First-principles data

## CeYZn2As2O2 (P4mm)
DFT-r2SCAN results
local magnetic moment on Ce: 0.89 μ_B

## Sc3MgCo8 (R3m)
DFT-r2SCAN results
local magnetic moment on Mg: -0.10 μ_B

## AuCrSnSe3 (Cmcm)
DFT-r2SCAN results
local magnetic moment on Cr: 3.04 μ_B

## Sc5ZrIn2 (Pbam)
DFT-r2SCAN results
local magnetic moment on Zr: 0.79 μ_B
local magnetic moment on In: -0.07 μ_B

## Ni8PtGe2 (Immm)
DFT-r2SCAN results
local magnetic moment on Pt: 0.08 μ_B

## ordered Zr0.8Ti0.2Fe (P4/mmm)
DFT-r2SCAN results
local magnetic moment on Ti: -1.04 μ_B

## WNiIr2 (I4/mmm)
DFT-r2SCAN results
local magnetic moment on Ni: 0.18 μ_B
local magnetic moment on Ir: 0.05 μ_B

## C18H18CoN4O6 (P-1)
r2SCAN+rVV10 results
local magnetic moment on Co: 2.59 μ_B

## La2MgCo9 (R3m)
DFT-r2SCAN results
local magnetic moment on Mg: -0.10 μ_B

## Li3Mn2USe6 (C2/m)
DFT-r2SCAN results
local magnetic moment on Mn: 4.39 μ_B
local magnetic moment on U: 1.56 μ_B

## NaEuP2S6 (P-1)
DFT-r2SCAN results
local magnetic moment on Eu: 6.41 μ_B

## TiFePt2 (I4/mmm)
DFT-r2SCAN results
local magnetic moment on Ti: -0.45 μ_B
local magnetic moment on Fe: 3.04 μ_B
local magnetic moment on Pt: 0.16 μ_B

## Sc3Hf3FeBi2 (P-62m)
DFT-r2SCAN results
local magnetic moment on Sc: 0.15 μ_B
local magnetic moment on Fe: 2.24 μ_B

## PuSF (P4/nmm)
DFT-r2SCAN results
local magnetic moment on Pu: 4.57 μ_B
local magnetic moment on S: -0.07 μ_B

## Co2FeF6 (C2/m)
r2SCAN+U results
local magnetic moment on Co: 2.63 μ_B
local magnetic moment on Fe: -3.48 μ_B

## orthorhombic URe2
DFT-r2SCAN results
local magnetic moment on U: 1.63 μ_B

## C12H8CoCuN8O4 (C2/c)
r2SCAN+rVV10 results
local magnetic moment on Cu: 0.61 μ_B
local magnetic moment on Co: 2.53 μ_B

## ScTa3Fe8 (R3m)
DFT-r2SCAN results
local magnetic moment on Sc: -0.45 μ_B

## CmTc2O8 (P-3m1)
r2SCAN+rVV10 results
μ_Cm: 6.37 μ_B
local magnetic moment on Tc: 0.23 μ_B

## Ag3ClF4 (Cc)
DFT-r2SCAN results
local magnetic moment on Cl: -0.09 μ_B

## HgVSbI6 (P312)
r2SCAN+U+rVV10 results
local magnetic moment on Hg: -0.12 μ_B
local magnetic moment on V: 2.64 μ_B

## Rb3Pu2Br8 (C2/m)
r2SCAN+U results
local magnetic moment on Pu: 5.19 μ_B

## Ba2GaAmSe5 (P-1)
r2SCAN+rVV10 results
local magnetic moment on Am: 5.94 μ_B

## double perovskite Ba2ZnOsO6
DFT-r2SCAN results
local magnetic moment on Os: 0.89 μ_B
local magnetic moment on O: 0.08 μ_B

## Ba2Mg4Zn3Al (P-4m2)
DFT-r2SCAN results
local magnetic moment on Ba: 0.04 μ_B

## Ni5Pd (Cmmm)
DFT-r2SCAN results
local magnetic moment on Pd: 0.27 μ_B

## RbBaPuBr6 (P-31c)
r2SCAN+U results
local magnetic moment on Pu: 4.81 μ_B

## Sn2WF8 (C2/m)
r2SCAN+U+rVV10 results
local magnetic moment on W: 0.93 μ_B

## Ag2PuO4 (Cmmm)
r2SCAN+U results
local magnetic moment on Pu: 1.67 μ_B

## KCu2H3Se2O10 (C2/m)
DFT-r2SCAN results
local magnetic moment on Cu: 0.72 μ_B

## Ca2CmSbO6 (Pc)
DFT-r2SCAN results
μ_Cm: 6.38 μ_B

## NiRhCuZn (F-43m)
DFT-r2SCAN results
local magnetic moment on Ni: 0.47 μ_B
local magnetic moment on Rh: 0.22 μ_B